Simulation summary

Calculations on InPd2Er (Fm-3m) with DFT (r2SCAN) yield an average Bader volume of Er of 14.5 Å^3, an average Bader volume of Pd of 20.9 Å^3 and an average Bader volume of In of 18.7 Å^3.

With DFT (r2SCAN), we obtain for Ga2PtLa8 (C2/m) (remark: metallic, and in good metals electrons carry most of the heat) a Pugh's ductility index (B/G) of 2.74, a longitudinal sound velocity vL of 2.91 km s⁻¹, a sound velocity vT (shear mode) of 1.44 km s⁻¹, a Debye-averaged speed of sound of 1.62 km s⁻¹, a Debye characteristic temperature of 154 K and a minimum lattice thermal conductivity κ_min of 0.33 W/(m·K).

Calculations on GaFePt2 (P4/mmm) with DFT (r2SCAN) yield a principal EFG component Vzz at the Fe site of 7.95 ×10²¹ V/m², an EFG asymmetry parameter η at the Fe site of 0.00 and a principal EFG component Vzz at the Ga site of -0.01 ×10²¹ V/m².

With DFT (r2SCAN), we obtain for TlMgF5 (C2/c) an average net Bader charge per Tl atom of 2.01 e, an average net Bader charge per Mg atom of 1.80 e and an average net Bader charge per F atom of -0.76 e.

Calculations on VMnS4 (P2/m) with r2SCAN+rVV10 yield a net magnetic moment μ of 0.7 μB/atom.

With DFT (r2SCAN), we obtain for YCsO2 (P63/mmc) a principal EFG component Vzz at the Cs site of -24.7 ×10²¹ V/m², an EFG asymmetry parameter η at the Cs site of 0.00, a Cs NQCC (absolute value) of 2.05 MHz, a highest nuclear quadrupole resonance frequency of cesium of 0.439 MHz, a principal EFG component Vzz at the Y site of 10.1 ×10²¹ V/m² and an EFG asymmetry parameter η at the Y site of 0.00.

With DFT (r2SCAN), we obtain for RhNiFe2 (I4/mmm) a principal EFG component Vzz at the Rh site of -0.60 ×10²¹ V/m² and an EFG asymmetry parameter η at the Rh site of 0.00.

Calculations on SnNaRbF6 (Pbcn) with r2SCAN shifted to the HSE06 gap yield a refractive index extrapolated to infinite wavelength of 1.40, an ε_inf of 1.97, a RI at 589 nm of 1.41, an optical anisotropy Δn in the long-wavelength limit of 0.003, an optical anisotropy Δn (589 nm) of 0.003 and an Abbe's number of 94.

With DFT (r2SCAN), we obtain for Fe2TaHf (P4/mmm) a Drude plasma energy ħΩ_p of 3.72 eV, an RMS Fermi velocity of 3.68 ×10⁵ m/s, a ρ0λ product of 13.9 ×10⁻¹⁶ Ω m², a lowest Drude plasma frequency of 3.66 eV, a largest principal value of ωp of 3.75 eV and a ρ × λ (best axis) of 13.7 ×10⁻¹⁶ Ω m².

Calculations on Pt2Pd3Fe (Cmmm) with r2SCAN + spin-orbit coupling yield a MAE per unit volume of 1.01 MJ/m³, a MAE of 0.56 meV per magnetic atom, an anisotropy field of 3.8 T, a magnetic hardness parameter κ of 1.70, a theoretical maximum energy product of 88 kJ/m³ and a magnetic polarization J (spin only) of 0.66 T.

Calculations on Ni2NbP2 (P-3m1) with DFT (r2SCAN) yield a CIELAB lightness of 78, an a* value of 1, a CIELAB b* (+ yellow, − blue) of 3 and a C* of 3.

With r2SCAN+rVV10, we obtain for Pb3Se2Br2 (C2/m) a principal EFG component Vzz at the Se site of -5.89 ×10²¹ V/m², an EFG asymmetry parameter η at the Se site of 0.33, a principal EFG component Vzz at the Br site of 7.80 ×10²¹ V/m², an EFG asymmetry parameter η at the Br site of 0.38, a Br NQCC (absolute value) of 58.2 MHz and a highest nuclear quadrupole resonance frequency of bromine of 29.8 MHz.